TiWAl3Sn (Fdd2) by GGA-PBEsol (remark: doubtful: the cell and its end members may not have kept one structure) -> mixing enthalpy with respect to Fdd2 TiWSn4 and Fdd2 TiWAl4 40.69 meV per atom